Calculated properties

When interstitial fluorine in low-density amorphous InGaZnO4 (5.24 g/cm³) (fluoride site in the -1 state, F bound to 2 Zn (1.96, 2.07 Å), EF at the CB edge, ref. ½F2) is calculated with HISS (remark: a learned potential made the glass; not checked against measurements; one site in one model), the E^f (q = -1) is -3.89 eV.
We ran optB88-vdW//rev-vdW-DF2 on Ru(CO)3/Ru(0001) (remark: the same calculation in rev-vdW-DF2 missed its lab check) and found that its formation energy relative to Ru(s), CH4(g), H2O(g) and H2(g) is 3.43 eV.
We ran rev-vdW-DF2 on BHOH/Mo(111) (remark: this method missed its lab check) and found that its formation energy E_f with respect to gaseous BH3, H2O and H2 is -2.99 eV.
We ran RPBE//rev-vdW-DF2 on CH3C(O)CHCHCHC/Rh(211) (remark: the same calculation in rev-vdW-DF2 missed its lab check) and found that its formation energy E_f with respect to gaseous CH4, H2O and H2 is 6.94 eV.